formula & symmetry & functional & remark & surface energy per unit area [J/m²] \\
\hline
(100) BaTi$_2$Nb$_2$O$_6$ surface & P4/mmm, tetragonal & r²SCAN & - & 1.27 \\
(011) SbTe$_5$ surface & P2/m, monoclinic & r2SCAN+rVV10 & perhaps lowered by a distortion & 0.33 \\
(121) Pt$_6$AuZn$_5$ surface & Immm, orthorhombic & r²SCAN & - & 1.63 \\
(11-22) SnH$_6$S$_2$Cl$_6$ surface & P321, trigonal & r2SCAN+rVV10 & perhaps lowered by a distortion & 0.14 \\